Calculated properties

Calculations on the gas-phase dissociative ionization e⁻ + BCl3(thf) → BCl3 + THF⁺ + 2 e⁻ (thf: tetrahydrofuran) with PBE0-D3(BJ)//ωB97X-D3(BJ) (remark: not checked against measurements) yield a thermodynamic threshold (T = 0 K) of 9.76 eV. With r2SCAN-D4//ωB97X-D3(BJ), we obtain for the gas-phase dissociative electron attachment e⁻ + Ta(NMe2)4 → Ta(NMe2)3⁻ + NMe2 (remark: not checked against measurements) a thermodynamic threshold (T = 0 K) of 3.48 eV. Calculations on the gas-phase dissociative ionization e⁻ + MoMeCl2 → MoMeCl + Cl⁺ + 2 e⁻ with r2SCAN-D4//ωB97X-D3(BJ) (remark: not checked against measurements) yield a thermodynamic threshold (T = 0 K) of 17.15 eV. With B2GP-PLYP-D3(BJ)//ωB97X-D3(BJ), we obtain for the gas-phase dissociative ionization e⁻ + RhMe(CO)4 → Rh(CO)4⁺ + CH3 + 2 e⁻ (remark: not checked against measurements) a thermodynamic threshold (T = 0 K) of 8.85 eV. With ωB97M-V//ωB97X-D3(BJ), we obtain for the gas-phase electron-impact dissociative ionization e + PH2(SiH3) → PH2⁺ + SiH3 + 2e (remark: not checked against measurements) a thermodynamic threshold (T = 0 K) of 12.74 eV. Calculations on the gas-phase DEA reaction PtF3 + e⁻ → PtF2 + F⁻ with B2GP-PLYP-D3(BJ)//ωB97X-D3(BJ) (remark: not checked against measurements) yield a thermodynamic threshold (T = 0 K) of -1.16 eV. Calculations on the gas-phase dissociative electron attachment e⁻ + CrO2HEt → CrO2H⁻ + C2H5 with B2GP-PLYP-D3(BJ)//ωB97X-D3(BJ) (remark: not checked against measurements; the double hybrid and the other functionals disagree) yield a thermodynamic threshold (T = 0 K) of 0.73 eV. With PBE0-D3(BJ)//ωB97X-D3(BJ), we obtain for the gas-phase dissociative ionization e⁻ + FeCpCl(CO) → FeCl(CO)⁺ + Cp + 2 e⁻ (remark: not checked against measurements; a ground state's spin is unsure) a thermodynamic threshold (T = 0 K) of 10.58 eV. With PBE0-D3(BJ)//ωB97X-D3(BJ), we obtain for dissociative electron ionisation of an isolated SnF(OH)2 molecule into Sn(OH)2⁺, atomic fluorine and 2 outgoing electrons (remark: not checked against measurements) a thermodynamic threshold (T = 0 K) of 12.20 eV. Calculations on the gas-phase ion-pair formation e⁻ + InCl2(OSiMe3) → InCl2⁻ + OSiMe3⁺ (rearranged) + e⁻ with ωB97M-V//ωB97X-D3(BJ) (remark: not checked against measurements) yield a thermodynamic threshold (T = 0 K) of 6.34 eV. Calculations on the gas-phase dissociative ionization e⁻ + In(NHMe)3 → In(NHMe)2⁺ + NHMe + 2 e⁻ with ωB97M-V//ωB97X-D3(BJ) (remark: not checked against measurements) yield a thermodynamic threshold (T = 0 K) of 9.12 eV. With r2SCAN-D4//ωB97X-D3(BJ), we obtain for the gas-phase dissociative electron attachment e⁻ + AlCl3(PH3) → AlCl2(PH3) + Cl⁻ (remark: not checked against measurements) a thermodynamic threshold (T = 0 K) of 1.51 eV. Calculations on the dipolar dissociation (DD) channel e⁻ + SnFCl2 → F⁻ + [SnCl2]⁺ + e⁻ (gas phase) with r2SCAN-D4//ωB97X-D3(BJ) (remark: not checked against measurements) yield a thermodynamic threshold (T = 0 K) of 9.59 eV. Calculations on the dipolar dissociation (DD) channel e⁻ + MoBr(CO)3 → Br⁻ + [Mo(CO)3]⁺ + e⁻ (gas phase) with r2SCAN-D4//ωB97X-D3(BJ) (remark: not checked against measurements) yield a thermodynamic threshold (T = 0 K) of 7.99 eV. Calculations on the gas-phase dissociative electron attachment e⁻ + TaEtCl3 → TaEtCl2 + Cl⁻ with B2GP-PLYP-D3(BJ)//ωB97X-D3(BJ) (remark: not checked against measurements; a ground state's spin is unsure) yield a thermodynamic threshold (T = 0 K) of 1.23 eV. With CCSD(T)//ωB97X-D3(BJ), we obtain for the electron-attachment-induced fragmentation of vapor-phase RuS3 into RuS2⁻ and neutral S (remark: not checked against measurements; some of this molecule's thresholds have a large triples correction; a ground state's spin is unsure) a thermodynamic threshold (T = 0 K) of 1.63 eV. Calculations on the gas-phase dissociative electron attachment e⁻ + Ge(OMe)2 → Ge(OMe)⁻ + OCH3 with ωB97M-V//ωB97X-D3(BJ) (remark: not checked against measurements) yield a thermodynamic threshold (T = 0 K) of 3.30 eV. With ωB97M-V//ωB97X-D3(BJ), we obtain for the gas-phase dissociative electron attachment e⁻ + AlMeBr2 → AlBr2 + CH3⁻ (remark: not checked against measurements) a thermodynamic threshold (T = 0 K) of 3.53 eV. Calculations on the gas-phase dissociative electron attachment e⁻ + AuCl(CNMe) → AuCl + CNMe⁻ (as loosely held pieces) (CNMe: methyl isocyanide) with PBE0-D3(BJ)//ωB97X-D3(BJ) (remark: not checked against measurements) yield a thermodynamic threshold (T = 0 K) of 3.26 eV. Calculations on the gas-phase dissociative ionization e⁻ + HfCl3I → HfCl3 + I⁺ + 2 e⁻ with PBE0-D3(BJ)//ωB97X-D3(BJ) (remark: not checked against measurements; includes a large, rough spin-orbit shift) yield a thermodynamic threshold (T = 0 K) of 14.06 eV. With B2GP-PLYP-D3(BJ)//ωB97X-D3(BJ), we obtain for the gas-phase dissociative electron attachment e⁻ + In(C5Me5)Me2 → In(C5Me5)Me⁻ (rearranged) + CH3 (remark: not checked against measurements; a structure keeps a stray imaginary mode) a thermodynamic threshold (T = 0 K) of 0.71 eV. With PBE0-D3(BJ)//ωB97X-D3(BJ), we obtain for the gas-phase ion-pair formation e⁻ + ZnCpCl → ZnCl⁻ + Cp⁺ + e⁻ (remark: not checked against measurements) a thermodynamic threshold (T = 0 K) of 9.00 eV. With CCSD(T)//ωB97X-D3(BJ), we obtain for the gas-phase DEA reaction BH(AsH3) + e⁻ → B(AsH3) + H⁻ (remark: not checked against measurements; a ground state's spin is unsure; a species has a lower, rearranged form; the neutral has a lower form) a thermodynamic threshold (T = 0 K) of 2.77 eV. With ωB97M-V//ωB97X-D3(BJ), we obtain for the dipolar dissociation (DD) channel e⁻ + FeCl3 → Cl⁻ + [FeCl2]⁺ + e⁻ (gas phase) (remark: not checked against measurements) a thermodynamic threshold (T = 0 K) of 8.93 eV.